According to r²SCAN+rVV10 and r²SCAN, Ag2In2SiSe6 (space group Cc) (remark: signs depend on the cell's orientation) has a piezoelectric charge coefficient d31 of -0.8 pC/N, a piezoelectric charge coefficient d32 of 5.7 pC/N, a piezoelectric charge coefficient d33 of -7.3 pC/N and a piezoelectric charge coefficient d35 of -7.3 pC/N.
According to r²SCAN, monoclinic CuGaTeS (space group Cc, no. 9) (remark: signs depend on the cell's orientation) has a piezoelectric charge coefficient d31 of 0.9 pC/N, a piezoelectric charge coefficient d32 of -0.9 pC/N, a piezoelectric charge coefficient d33 of 0.0 pC/N and a piezoelectric charge coefficient d35 of 0.0 pC/N.
At the r²SCAN level, monoclinic YScGe$_{2}$O$_{7}$ (space group C2, no. 5) (remark: signs depend on the cell's orientation) shows a piezoelectric charge coefficient d34 of -52.0 pC/N and a piezoelectric charge coefficient d36 of 37.7 pC/N.
According to r²SCAN, Zn2SnS4 (space group I-42m) (remark: signs depend on the cell's orientation) has a piezoelectric charge coefficient d14 of -3.6 pC/N and a piezoelectric charge coefficient d36 of -6.5 pC/N.
According to r²SCAN, Ba5(BO3)3Br (space group C2221) (remark: signs depend on the cell's orientation) has a piezoelectric charge coefficient d14 of 1.7 pC/N, a piezoelectric charge coefficient d25 of 21.9 pC/N and a piezoelectric charge coefficient d36 of -7.9 pC/N.
At the r²SCAN level, monoclinic CaZn$_{3}$F$_{8}$ (space group Cm, no. 8) (remark: signs depend on the cell's orientation) shows a piezoelectric charge coefficient d31 of 2.3 pC/N, a piezoelectric charge coefficient d32 of -2.6 pC/N, a piezoelectric charge coefficient d33 of 5.8 pC/N and a piezoelectric charge coefficient d35 of -10.5 pC/N.
According to r²SCAN+rVV10 and r²SCAN, KYGeS4 (space group No. 4) (remark: signs depend on the cell's orientation) has a piezoelectric charge coefficient d34 of -5.8 pC/N and a piezoelectric charge coefficient d36 of 1.7 pC/N.
According to r²SCAN+U and HSE06, BaCoTeO6 (space group C2) (remark: signs depend on the cell's orientation) has a piezoelectric charge coefficient d34 of 0.8 pC/N and a piezoelectric charge coefficient d36 of 0.7 pC/N.
At the r²SCAN+rVV10 and HSE06 level, hexagonal La$_{3}$MnGaSe$_{7}$ (space group P6$_{3}$, no. 173) (remark: signs depend on the cell's orientation) shows a piezoelectric charge coefficient d14 of -1.6 pC/N, a piezoelectric charge coefficient d15 of 3.9 pC/N, a piezoelectric charge coefficient d31 of 26.2 pC/N and a piezoelectric charge coefficient d33 of -64.2 pC/N.
According to r²SCAN+rVV10 and r²SCAN, monoclinic TlNb$_{2}$PS$_{10}$ (space group Pc, no. 7) (remark: signs depend on the cell's orientation) has a piezoelectric charge coefficient d31 of 4.3 pC/N, a piezoelectric charge coefficient d32 of -2.2 pC/N, a piezoelectric charge coefficient d33 of 2.5 pC/N and a piezoelectric charge coefficient d35 of 0.6 pC/N.
According to r²SCAN+U and HSE06, tetragonal MgInCrO$_{4}$ (space group P4$_{1}$22, no. 91) (remark: signs depend on the cell's orientation) has a piezoelectric charge coefficient d14 of -0.3 pC/N.
According to r²SCAN+U and HSE06, CaBi2FeO6 (space group R3) (remark: signs depend on the cell's orientation) has a piezoelectric charge coefficient d11 of -17.3 pC/N, a piezoelectric charge coefficient d14 of -21.9 pC/N, a piezoelectric charge coefficient d15 of -18.9 pC/N, a piezoelectric charge coefficient d22 of -7.8 pC/N, a piezoelectric charge coefficient d31 of -6.2 pC/N and a piezoelectric charge coefficient d33 of 1.2 pC/N.
According to r²SCAN, Mg4P6N12S (space group I-43m) (remark: signs depend on the cell's orientation) has a piezoelectric charge coefficient d14 of 3.0 pC/N.
At the r²SCAN+rVV10 and r²SCAN level, rhombohedral ordered MgTe$_{0.75}$Se$_{0.25}$ (space group R3m, no. 160) (remark: signs depend on the cell's orientation) shows a piezoelectric charge coefficient d15 of 5.0 pC/N, a piezoelectric charge coefficient d22 of -3.0 pC/N, a piezoelectric charge coefficient d31 of 2.3 pC/N and a piezoelectric charge coefficient d33 of -4.9 pC/N.
At the r²SCAN+U and HSE06 level, MnCr2SnO6 (space group R3) (remark: signs depend on the cell's orientation) shows a piezoelectric charge coefficient d11 of -0.9 pC/N, a piezoelectric charge coefficient d14 of 0.7 pC/N, a piezoelectric charge coefficient d15 of -1.5 pC/N, a piezoelectric charge coefficient d22 of -1.2 pC/N, a piezoelectric charge coefficient d31 of -1.4 pC/N and a piezoelectric charge coefficient d33 of 4.8 pC/N.
According to r²SCAN, monoclinic SrGe$_{3}$S$_{4}$ (space group Pm, no. 6) (remark: signs depend on the cell's orientation) has a piezoelectric charge coefficient d11 of 1.5 pC/N, a piezoelectric charge coefficient d12 of -3.9 pC/N, a piezoelectric charge coefficient d13 of -4.6 pC/N, a piezoelectric charge coefficient d15 of -4.9 pC/N, a piezoelectric charge coefficient d24 of 3.2 pC/N and a piezoelectric charge coefficient d26 of -6.0 pC/N.
According to r²SCAN+rVV10 and r²SCAN, trigonal BaTaNbS$_{6}$ (space group P3, no. 143) (remark: signs depend on the cell's orientation) has a piezoelectric charge coefficient d11 of -2.2 pC/N, a piezoelectric charge coefficient d14 of -3.3 pC/N, a piezoelectric charge coefficient d15 of 21.0 pC/N, a piezoelectric charge coefficient d22 of -0.5 pC/N, a piezoelectric charge coefficient d31 of -3.6 pC/N and a piezoelectric charge coefficient d33 of -16.8 pC/N.
According to r²SCAN+U and HSE06, trigonal BaCoRuO$_{6}$ (space group P312, no. 149) (remark: signs depend on the cell's orientation) has a piezoelectric charge coefficient d14 of -6.7 pC/N and a piezoelectric charge coefficient d22 of -3.7 pC/N.
At the r²SCAN level, triclinic BaCu$_{2}$SiSeS$_{3}$ (space group P1, no. 1) (remark: signs depend on the cell's orientation) shows a piezoelectric charge coefficient d31 of 8.3 pC/N, a piezoelectric charge coefficient d32 of -7.5 pC/N, a piezoelectric charge coefficient d33 of 0.1 pC/N, a piezoelectric charge coefficient d34 of -7.7 pC/N, a piezoelectric charge coefficient d35 of 3.9 pC/N and a piezoelectric charge coefficient d36 of 7.7 pC/N.
According to r²SCAN+rVV10 and r²SCAN, Ga2TeSeS (space group No. 9) (remark: signs depend on the cell's orientation) has a piezoelectric charge coefficient d11 of 3.5 pC/N, a piezoelectric charge coefficient d12 of 1.0 pC/N, a piezoelectric charge coefficient d13 of -1.0 pC/N, a piezoelectric charge coefficient d15 of 5.2 pC/N, a piezoelectric charge coefficient d24 of 6.2 pC/N and a piezoelectric charge coefficient d26 of 3.9 pC/N.
At the r²SCAN level, MgGa2O4 (space group R3m) (remark: signs depend on the cell's orientation) shows a piezoelectric charge coefficient d15 of 0.8 pC/N, a piezoelectric charge coefficient d22 of -1.3 pC/N, a piezoelectric charge coefficient d31 of 0.4 pC/N and a piezoelectric charge coefficient d33 of -1.3 pC/N.
According to r²SCAN+rVV10 and r²SCAN, rhombohedral ScSbSe$_{3}$ (space group R3m, no. 160) (remark: signs depend on the cell's orientation) has a piezoelectric charge coefficient d15 of 15.9 pC/N, a piezoelectric charge coefficient d22 of 17.4 pC/N, a piezoelectric charge coefficient d31 of 2.1 pC/N and a piezoelectric charge coefficient d33 of 15.2 pC/N.
At the r²SCAN level, wurtzite lithium bromide (space group P6$_{3}$mc, no. 186) (remark: signs depend on the cell's orientation) shows a piezoelectric charge coefficient d15 of -15.3 pC/N, a piezoelectric charge coefficient d31 of -8.0 pC/N and a piezoelectric charge coefficient d33 of 16.3 pC/N.
At the r²SCAN+U and HSE06 level, triclinic Mg$_{2}$VWO$_{6}$ (space group P1, no. 1) (remark: signs depend on the cell's orientation) shows a piezoelectric charge coefficient d11 of -0.3 pC/N, a piezoelectric charge coefficient d12 of -0.9 pC/N, a piezoelectric charge coefficient d13 of 0.8 pC/N, a piezoelectric charge coefficient d14 of -2.9 pC/N, a piezoelectric charge coefficient d15 of -2.2 pC/N and a piezoelectric charge coefficient d16 of 0.9 pC/N.
According to r²SCAN, monoclinic vanadium pentoxide (V$_{2}$O$_{5}$) (space group Cc, no. 9) (remark: signs depend on the cell's orientation) has a piezoelectric charge coefficient d11 of -7.0 pC/N, a piezoelectric charge coefficient d12 of 4.3 pC/N, a piezoelectric charge coefficient d13 of -4.8 pC/N, a piezoelectric charge coefficient d15 of -15.0 pC/N, a piezoelectric charge coefficient d24 of -3.9 pC/N and a piezoelectric charge coefficient d26 of -5.5 pC/N.
At the r²SCAN level, monoclinic BaSc$_{2}$F$_{8}$ (space group C2, no. 5) (remark: signs depend on the cell's orientation) shows a piezoelectric charge coefficient d14 of -14.9 pC/N, a piezoelectric charge coefficient d16 of -2.4 pC/N, a piezoelectric charge coefficient d21 of -2.1 pC/N, a piezoelectric charge coefficient d22 of 10.3 pC/N, a piezoelectric charge coefficient d23 of -2.4 pC/N and a piezoelectric charge coefficient d25 of -3.2 pC/N.
According to r²SCAN+U and HSE06, orthorhombic Sr$_{3}$Co$_{2}$O$_{5}$Cl$_{2}$ (space group Imm2, no. 44) (remark: signs depend on the cell's orientation) has a piezoelectric charge coefficient d15 of 3.8 pC/N, a piezoelectric charge coefficient d24 of -7.3 pC/N, a piezoelectric charge coefficient d31 of 1.6 pC/N, a piezoelectric charge coefficient d32 of -7.7 pC/N and a piezoelectric charge coefficient d33 of 8.5 pC/N.
At the r²SCAN+rVV10 and r²SCAN level, ZnIn2TeSe3 (space group P1) (remark: signs depend on the cell's orientation) shows a piezoelectric charge coefficient d11 of 1.7 pC/N, a piezoelectric charge coefficient d12 of -0.8 pC/N, a piezoelectric charge coefficient d13 of -0.8 pC/N, a piezoelectric charge coefficient d14 of -5.8 pC/N, a piezoelectric charge coefficient d15 of 1.0 pC/N and a piezoelectric charge coefficient d16 of 0.3 pC/N.
According to r²SCAN, tetragonal Nb$_{2}$Rh$_{2}$InSb (space group I-42d, no. 122) (remark: signs depend on the cell's orientation) has a piezoelectric charge coefficient d14 of 12.3 pC/N and a piezoelectric charge coefficient d36 of 12.6 pC/N.
According to r²SCAN+rVV10 and r²SCAN, monoclinic NH$_{4}$BAsO$_{4}$F (space group Cc, no. 9) (remark: signs depend on the cell's orientation) has a piezoelectric charge coefficient d11 of -0.1 pC/N, a piezoelectric charge coefficient d12 of 0.6 pC/N, a piezoelectric charge coefficient d13 of 0.8 pC/N, a piezoelectric charge coefficient d15 of -0.3 pC/N, a piezoelectric charge coefficient d24 of 0.4 pC/N and a piezoelectric charge coefficient d26 of 4.2 pC/N.
According to r²SCAN, Hf2FePdSb2 (space group I-42d) (remark: signs depend on the cell's orientation) has a piezoelectric charge coefficient d14 of 4.5 pC/N and a piezoelectric charge coefficient d36 of 8.3 pC/N.
According to r²SCAN+rVV10 and r²SCAN, orthorhombic SiNF (space group Pmn2$_{1}$, no. 31) (remark: signs depend on the cell's orientation) has a piezoelectric charge coefficient d15 of 0.3 pC/N, a piezoelectric charge coefficient d24 of 0.7 pC/N, a piezoelectric charge coefficient d31 of 0.2 pC/N, a piezoelectric charge coefficient d32 of -2.7 pC/N and a piezoelectric charge coefficient d33 of 1.1 pC/N.